DFT results

Al on Si's site next to Al on Si's site in HfSiO4 (space group I41/amd) (charge 0, C1 symmetry) was studied in r2SCAN meta-GGA, where its mean distance from Al to 3 O neighbours (for the defect's Al) equals 1.704 Å, its bond length O-O (at the defect) equals 1.486 Å and its net spin moment equals 0 μB.